First-principles data

transition-state theory on rev-vdW-DF2//r²SCAN+rVV10 (no better than guessing on published processes) gives the initial uptake of SnCl4 with no inhibitor on (100)-oriented Ge substrate (2×1, every dimer atom bonded to one H) relative to an amorphous SiO<sub>2</sub> substrate (4.1 OH/nm²) (P<sub>prec</sub> = 10 Pa) (remark: this method missed its lab check on sticking probabilities; first steps on ideal surfaces, not a film's selectivity; one patch of a glass that a learned potential made; the limits are for a further step that takes 1 s or no time; the slab has a lower form; this approach missed its lab check on selectivity; uptake on H-terminated Ge is rough; uptake on SiO2 may be too low) a lower limit of log₁₀[r<sub>uptake</sub>(H-terminated Ge)/r<sub>uptake</sub>(SiO<sub>2</sub>)] at 250 °C of -3.7, a lower limit of log₁₀[r<sub>uptake</sub>(H-terminated Ge)/r<sub>uptake</sub>(SiO<sub>2</sub>)] at 400 °C of -2.6, an upper bound on log₁₀[r<sub>uptake</sub>(H-terminated Ge)/r<sub>uptake</sub>(SiO<sub>2</sub>)] at T = 250 °C of -2.2 and an upper bound on log₁₀[r<sub>uptake</sub>(H-terminated Ge)/r<sub>uptake</sub>(SiO<sub>2</sub>)] at T = 400 °C of -1.5.